Computed values

V2O5 in C2/m by DD-r2SCANH → excess of the least direct gap over the band gap by DD-r2SCANH 0.15 eV
luzonite Ga3AlAs4 in P-43m by r2SCAN → energy of formation -0.49 eV/atom
FeTiO3 in Cc by HSE06, on the structure from r2SCAN+U → electronic permittivity 5.56
CuInSiTe4 in I-4 by r2SCAN → shear modulus 18 GPa, Young's modulus 45 GPa